HSE06 predicts that ZnSiN2 (Pmc21) has an E_form of -0.82 eV atom⁻¹.